Computed values

At the ωB97X-D3(BJ) level, gas-phase silyl group transfer between RuCl2(CO)3 and Si2H6 producing Ru(SiH3)Cl(CO)3 and SiH3Cl shows a distance between the newly bonded Ru and Si atoms in the first product of 2.33 Å, a Mayer bond order of the new Ru-Si bond in the first product of 1.00, a Ru Hirshfeld charge (first product) of 0.23 e, a d(Si–Cl) of the new bond in the second product of 2.05 Å, a Si-Cl Mayer BO (bond formed, product 2) of 1.13 and a charge on the silicon centre in the second product by Hirshfeld partitioning of 0.34 e.